{"compound": "BiCa4O3", "space_group": "P63/mmc", "method": "rev-vdW-DF2", "atomic volume [Å³ per atom]": 17.4}
{"compound": "AlGaOs", "space_group": "Fdd2", "system": "gap: HSE06, wavelength: 310, period: 100, width: 30, height: 150", "method": "Meep, on r²SCAN with the gap of HSE06", "wire-grid polarizer extinction ratio at 310 nm [dB]": 49.1, "TM transmittance of the wire-grid polarizer at 310 nm [%]": 46}
{"compound": "SnIn2CdP4", "space_group": "I-4", "system": "temperature: 300", "method": "r²SCAN+rVV10", "lattice contribution to the thermal conductivity at 300 K, maximized over direction (Boltzmann equation, r2SCAN functional) [W/mK]": 25.82, "mean κ_lat at 300 K with no phonon–isotope scattering (r2SCAN phonon BTE) [W/mK]": 26.27, "four-phonon contribution to the total scattering rate of heat-carrying phonons at 300 K (BTE, r2SCAN) [%]": 19.9, "MFP below which phonons contribute 50% of κ_lat at 300 K (r²SCAN, BTE) [nm]": 403.8, "κL along a at 300 K (BTE, r2SCAN) [W/mK]": 25.82, "κL along b at 300 K (r2SCAN, phonon BTE) [W/mK]": 25.82}
{"compound": "Re2Rb4O9", "space_group": "C2", "method": "r²SCAN", "ρ_calc [g/cm3]": 4.99, "E_hull (compound itself excluded from the hull) [meV atom⁻¹]": 11, "E_coh [eV per atom]": 4.90}
{"compound": "YCrB4", "space_group": "Pbam", "method": "r²SCAN+rVV10", "ρ_calc [g/cm3]": 5.21, "E_hull (compound itself excluded from the hull) [meV atom⁻¹]": -114, "E_coh [eV per atom]": 6.27, "D(EF) [per eV per atom]": 0.04, "lab value": "density 5.14 g/cm³ (YCrB4 type)"}
{"compound": "In3CaN4", "space_group": "P-43m", "method": "r²SCAN+rVV10, from the Fermi surface", "⟨ħω_p⟩ [eV]": 0.98}
{"compound": "Nb4Zr", "space_group": "I4/m", "method": "r²SCAN", "atomic volume [Å³ per atom]": 19.0}
{"compound": "InFeO3", "space_group": "Pnma", "method": "r²SCAN+U", "ρ_calc [g/cm3]": 6.69, "E_hull (compound itself excluded from the hull) [meV atom⁻¹]": 59}
{"compound": "WV2Se3S3", "space_group": "P63cm", "method": "r²SCAN+rVV10", "ΔHf [eV per atom]": -0.85}
{"compound": "Ti2Mg2KrF14", "space_group": "P-1", "method": "HSE", "calculated Eg [eV]": 5.18}
{"compound": "Tl2Pb2Te3", "space_group": "R-3m", "method": "optB86b-vdW", "ρ_calc [g/cm3]": 8.21, "E_hull (compound itself excluded from the hull) [meV atom⁻¹]": 24}
{"compound": "Os8Hf7Lu", "space_group": "Pm-3m", "system": "spin-orbit: if heavy", "method": "the Boltzmann equation for a metal (r²SCAN, scaled by Ziman's formula, with PBEsol's spin-orbit correction)", "electrical resistivity due to phonon scattering at 77 K in the Ziman approximation, using r2SCAN with any correction for spin-orbit interaction [uOhm cm]": 0.58}